Calculated properties

With r²SCAN, we obtain for an O atom (neighbours In at 2.04 Å (which has 4 O), In at 2.13 Å (5 O), In at 2.18 Å (6 O); 3.41 Å from the defect) at an O vacancy (charge +1; the missing O was bonded to 3 In; nearest metals In at 2.1 Å, In at 2.3 Å, In at 2.5 Å, Ga at 3.2 Å and Zn at 3.6 Å) in amorphous InGaZnO4 with a low mass density of 4.75 g cm⁻³ (remark: not checked against measurements; a learned potential made the glass; it may ionize in a larger cell; this form is never the stable one in HSE06) an isotropic ¹⁷O hyperfine constant a_iso of -53.7 MHz, a principal ¹⁷O HFCC (smallest in magnitude) of -49.5 MHz, an intermediate-magnitude ¹⁷O A-tensor principal component of -49.8 MHz and a largest-magnitude ¹⁷O A-tensor principal component of -61.8 MHz. With HSE06, we obtain for an O vacancy with 2 N in place of 2 O beside it near the interface of amorphous HfO2 on amorphous In3GaZn2O8 (0.5 Å from interface 1 on the amorphous In3GaZn2O8 side) (remark: one site in one model; the glass itself may hold the carrier; the defect moves or rebonds away from this site; includes a wider rearrangement of the stack; this method missed its lab check) a thermodynamic transition level ε(+3/0) relative to the valence band maximum of amorphous In3GaZn2O8 of 2.03 eV. With harmonic transition-state theory on r2SCAN+rVV10//rev-vdW-DF2, we obtain for the reaction NH3* + Br* → NH2* + HBr* on Si-terminated C49-TiSi2(021) (axes a < c < b) (remark: the same calculation in rev-vdW-DF2 missed its lab check on barriers) a log10 of the forward rate constant in site⁻¹ s⁻¹ at 200 °C and unit coverages of 2.5, a log10 of the forward rate constant in site⁻¹ s⁻¹ at 300 °C and unit coverages of 4.3, a log10 of the forward rate constant in site⁻¹ s⁻¹ at 400 °C and unit coverages of 5.6 and a lg(k_rev/s⁻¹) at 300 °C, site-normalised, unit coverages of 8.9. With ωB97X-D3(BJ), we obtain for the gas-phase reaction between MoO2Br2 and SiH4 yielding the addition product Mo(SiH3O)(OH)Br2 a ΔS‡ (298 K, 1 bar, singlet path, vs. separated reactants) of -147.3 J/(mol K) and a ZPE contribution to ΔH‡ relative to the separated reactants on the singlet surface of -0.3 kJ/mol. Calculations on As on B's site in zinc-blende BP (F-43m) with DD-RSH-CAM (remark: this charge state isn't settled) yield a d_min(As–P), q = +1 of 2.24 angstrom, an off-center distance of the As dopant, charge state +1 of 0.02 angstrom, a d_min(As–P), q = 0 of 2.26 angstrom and an off-center distance of the As dopant, charge state 0 of 0.08 angstrom. With r2SCAN molecular dynamics, we obtain for the recoil ejection of SiCl from the surface of Cl-covered Si(111) with one Cl adsorbed on each first-layer Si atom (T = 0 K, supercell area 1.15 nm², outward normal recoil of the whole SiCl species, with its Si atom 2.06 Å deeper than the topmost atom and 3 Si–Si bonds to the surface) (remark: not checked against measurements) an est. post-escape outward K.E. of SiCl (recoil energy 8.435 eV) of 0.06 eV and an est. post-escape outward K.E. of SiCl (recoil energy 8.899 eV) of 0.63 eV. With PBE0-D3(BJ)/SMD//B3LYP-D4, we obtain for the aqueous conversion of H3PO4 and SiCl(SiH3)3 into HCl and Si(SiH3)3(OP(O)(OH)2) (1 mol dm⁻³ in pure water, undissociated forms, no explicit solvent) (remark: checked against only a few measurements) a Gibbs free energy of reaction at 25 °C of 27.5 kJ/mol. With r2SCAN-D4//ωB97X-D3(BJ), we obtain for the gas-phase dissociative ionization e⁻ + GeMe3(SiCl3) → GeMe2(SiCl3)⁺ + CH3 + 2 e⁻ (remark: not checked against measurements) a 0 K thermochemical limit for the reaction of 10.00 eV.